Calculated properties

## GaInHf₄ (space group No. 65)
DFT (PBEsol) results
volume: 20 Å³/atom